Calculated properties

| Crystal | Space group | Theory | Volume [Å3/atom] |
|---|---|---|---|
| SnSO4F2 | P21/c | r2SCAN | 12.6 |